Computed values

MgCdZn$_{2}$Se$_{4}$ (space group Pm, monoclinic)
functional: PBEsol
mean electron effective mass: 0.10 electron masses

Ga2Al2AsP3 (space group Fmm2), +2% uniaxial strain along [010], other dimensions held
functional: PBE
mean electron effective mass: 0.18 electron masses

NbVO$_{5}$ (space group Cm, monoclinic), +3% biaxial strain in the (001) plane
functional: PBE
remark: doubtful
mean electron effective mass: 0.96 electron masses

CaMgNH (space group I-4m2), on the lattice of CaMgNF
functional: r2SCAN
mean electron effective mass: 0.45 electron masses